PBE gives a neutral Y_Ta center (site 1 of 2) in monoclinic La1 O8 Ta2 Y1 (C2, monoclinic) (pure-element reservoirs, 24-atom supercell) a formation enthalpy of 4.0 eV.
LDA gives rhombohedral Cr1 Ge2 Te6 W1 (R3, rhombohedral) an electronic density of states near the Fermi level (within about 0.2 eV) of 0.502 states/eV per atom, a spin polarisation near the Fermi level of 30.84 % and a maximum site-projected spin moment of 2.987 μ_B.
r²SCAN+D3(BJ) predicts that the (110) face of c-boron monophosphide (6.4 Å thin film) has an ionization potential (IP) of 6.0 eV.
r²SCAN+rVV10 predicts that the (110) face of germanium-I (14.3 Å thick hydrogen-passivated film) (remark: doubtful: it includes the strain energy of another functional's geometry) has a surface formation energy with respect to the bulk and H₂ molecules of 0.445 J/m².
BLYP+D3 predicts that an isolated sheet of trigonal S1 Se1 Sn1 (P3m1, trigonal) (1L) has a theoretical min. direct gap of 1.218 eV.
r2SCAN gives a neutral V_Al center in cubic Al1 Mg3 Pt2 (Fd-3m, cubic) (pure-element reservoirs, 24-atom supercell) (remark: doubtful: it includes the strain energy of another functional's geometry) a formation enthalpy of 2.5 eV.
MACE-MPA-0 (machine-learned potential) predicts that an Ag_Au center in B20 AuBe (1 out of 16) has a substitution energy E_sub of 0.5 eV.
PBE+D3(BJ) gives a Sc_Zr center in trigonal Hf2 Se6 Zr1 (P-3m1, trigonal) (1 out of 4) a theoretical energy gap between occupied and unoccupied states of 0.000 eV.
PBEsol gives tetragonal Br2 Cl1 I1 K4 (I4/mmm, tetragonal) a relative permittivity ε_r (electronic contribution, averaged over directions) of 2.996, a zero-frequency electronic refractive index (directional average) of 1.731 and a birefringence Δn (n_e − n_o) of -0.007.
HSE06@PBE predicts that the (11-20) face of 2H-aluminum monophosphide (11.7 Å thin film) has a theoretical VBM–CBM gap of 2.6 eV. In experiments on bulk AlP (F-43m), the band gap is 2.52 eV (0 K, indirect).
PBE predicts that the (110) surface of Pb2Sn4Se3Te3 (P2/m) (3.8 Å film) has an electron affinity (EA) of 4.2 eV.
PBE predicts that the (100) face of orthorhombic O5 Ta1 V1 (Pmn2₁, orthorhombic) (7.5 Å thin film) has an E_surf of 0.4 J/m².
PBEsol predicts that a (101) film of BaMn2P2 (about 11 Å thick) has a workfunction of 4.0 eV.
B3LYP gives a W_Nb center in wolframite-type indium orthoniobate (1 out of 4) a theoretical widest band gap in the vicinity of the Fermi level of 3.218 eV, a theoretical energy gap between occupied and unoccupied states of 1.553 eV, a total magnetization of the cell of 1 μ_B and a maximum site-projected spin moment of 0.796 μ_B.
WC predicts that Pd2Si (P-62m) has an electronic density of states near the Fermi level (within about 0.4 eV) of 0.224 states/eV per atom.
PBEsol gives the (010) face of orthorhombic ordered Hf₀.₅Zr₀.₅Si (Pmc2₁, orthorhombic) (5.2 Å thin film) a workfunction of 4.0 eV.
LDA predicts that the (11-20) face of rhombohedral Ag2 Br1 Cl4 Cu3 (R3m, rhombohedral) (7.9 Å thin film) has an ionization potential (IP) of 5.7 eV.
PBEsol predicts that bcc Fe (Im-3m) has a magnetic moment of 2.1 μ_B/atom. As measured, Fe (Im-3m) has a saturation moment per atom of 2.219 μB (0 K).
PBE predicts that the (010) face of monoclinic Al2 Ni3 Sb2 (Cm, monoclinic) (3.9 Å thin film) has an E_surf of 1.1 J/m².
r2SCAN predicts that monoclinic Al2 N4 Zn3 (C2/c, monoclinic) has a volume per atom of 14 Å³/atom.
PBEsol predicts that a neutral V_Sb center in trigonal Ca1 Mn2 Sb2 (P-3m1, trigonal) ((0001) biaxial strain ε = -2.4% (indexed on the ordered crystal's axes), 30 atoms per cell) has a total magnetization of the cell of 0.450 μ_B and a maximum site-projected spin moment of 3.698 μ_B.
PBE predicts that the (001) face of tetragonal sodium tetraselenophosphate (Na₃PSe₄) (P-42₁c, tetragonal) (11.2 Å thin film) has an E_surf of 0.2 J/m².
PBEsol predicts that MgZnSnGeO6 (R3) has a crystallographic density D_x of 5.878 g/cc, a mean nearest-neighbor separation of 1.954 Å, a lattice parameter a of 5.153 Å, a c-axis lattice parameter of 13.89 Å, an average distance from Sn to its 6 nearest neighbors of 2.073 Å and an average distance from Ge to its 6 nearest neighbors of 1.932 Å.
WC gives the (0001) face of rhombohedral ordered Si₀.₅Ge₀.₅ (R-3m, rhombohedral) (6.4 Å thick hydrogen-passivated film) an electron affinity (EA) of 3.2 eV.